First-principles data

r2SCAN gives Zr4GaAsN2 (space group P-6m2) a mean Bader basin volume (Zr) of 13.7 Å³, a mean Bader basin volume (Ga) of 24.8 Å³, a mean Bader basin volume (As) of 22.6 Å³ and a mean Bader basin volume (N) of 13.0 Å³.
r2SCAN predicts that the calcium gallium tantalum oxide Ca2GaTaO6 (space group P2_1/c) has a bulk modulus of 185 GPa.
r2SCAN gives the Hf-Ir-Pd-Zn compound HfIrPdZn (space group F-43m) an electrons per atom (filled shells, Hf 5d) of 3.0, a band centre from the Fermi level (filled shells, Hf 5d) of -3.41 eV, an electrons per atom (filled shells, Ir 5d) of 8.2, a band centre from the Fermi level (filled shells, Ir 5d) of -2.97 eV, an electrons per atom (filled shells, Pd 4d) of 9.3 and a band centre from the Fermi level (filled shells, Pd 4d) of -3.89 eV.
r2SCAN+rVV10 predicts that the rubidium barium uranium sulfide Rb3Ba2US6 (space group C2/m) has an other spins edge below the valence band top of 0.56 eV and an other spins edge above the conduction band bottom of 0.48 eV.
r2SCAN predicts that the Ni-Cu-Zn compound Ni2Cu2Zn7 (space group Imm2) has a width of hyperbolic range of 0.00 eV and a mean interband ε2 from 800 to 2500 nm of 35.
r2SCAN predicts that Ti2Ir2PdCuAl2 (space group P-4m2) has a mean Bader charge (Ti) of 1.53 e, a mean Bader charge (Ir) of -2.61 e, a mean Bader charge (Pd) of -1.09 e, a mean Bader charge (Cu) of -0.53 e and a mean Bader charge (Al) of 1.89 e.
r2SCAN gives the Hf-Cu-Al compound HfCuAl (space group Imm2) a formation energy of -0.39 eV/atom.
r2SCAN gives the Hf-Rh-Al compound HfRh6Al5 (space group Cmmm) a states at the Fermi level of 0.30 per eV per atom.
r2SCAN gives Sc7As3 (space group P63mc) a plasma frequency of 1.06 eV, a rms Fermi velocity of 1.41 ×10⁵ m/s, a resistivity times mean free path of 68.4 ×10⁻¹⁶ Ω m², a lowest plasma frequency of 0.77 eV, a highest plasma frequency of 1.47 eV and a resistivity times mean free path along best axis of 37.1 ×10⁻¹⁶ Ω m².
r2SCAN+rVV10 gives the rubidium uranium neptunium selenide Rb2UNpSe6 (space group Fm-3m) a site moments (U) of 0.35 μB, a site moments (Np) of 2.97 μB and a site moments (Se) of -0.08 μB.
r2SCAN+U+rVV10 shifted to the HSE06 gap gives Ti3SeBr7 (space group P3) a refractive index at long wavelengths of 2.23, an electronic permittivity of 4.98, a refractive index at 589 nm of 2.46, a birefringence at long wavelengths of 0.147, a birefringence at 589 nm of 0.291 and an onset of direct absorption at 1 per μm of 2.37 eV.
r2SCAN predicts that LiYAsH (space group P4/nmm) has a hole mass (in the ab plane) of 1.8 m_e and a hole mass (along c) of 0.64 m_e.
r2SCAN+rVV10 predicts that the rubidium mercury protactinium bromide RbHg2PaBr6 (space group P2_1/c) has a mean Bader basin volume (Rb) of 29.2 Å³, a mean Bader basin volume (Hg) of 42.0 Å³, a mean Bader basin volume (Pa) of 19.0 Å³ and a mean Bader basin volume (Br) of 39.5 Å³.
r2SCAN predicts that the Pt-In-Ga compound Pt2In2Ga (space group Immm) has an electrons per atom (filled shells, Pt 5d) of 9.0, a band centre from the Fermi level (filled shells, Pt 5d) of -4.02 eV, an electrons per atom (filled shells, In 5s) of 1.1, a band centre from the Fermi level (filled shells, In 5s) of -5.96 eV, an electrons per atom (filled shells, In 5p) of 2.0 and a band centre from the Fermi level (filled shells, In 5p) of -4.16 eV.
r2SCAN gives the Ba-Sr compound Ba2Sr (space group I4/mmm) a daylight through a 10 nm film of 56 %, a width of hyperbolic range of 0.00 eV and a mean interband ε2 from 800 to 2500 nm of 21.
r2SCAN predicts that the V-Ni-Sn compound VNi9Sn2 (space group P4/mmm) has an electrons per atom (filled shells, Sn 5p) of 3.0 and a band centre from the Fermi level (filled shells, Sn 5p) of -4.81 eV.